CeB2C (space group #166); DFT-r2SCAN; lightness (L*): 74; CIELAB a* (+ red, − green): -4; b* (CIELAB color): 3; colour coordinate C* (CIELAB): 5